DFT results

crystal & space group & functional & lowest Γ-point phonon frequency excluding acoustic modes (imaginary reported as negative) [1/cm] \\
\hline
tetragonal SnZnO$_{2}$ & P4/nmm & DFT (LDA) & -37.39 \\
hexagonal LiIr$_{6}$P$_{4}$ & P-6m2 & DFT-PBE & -55.89 \\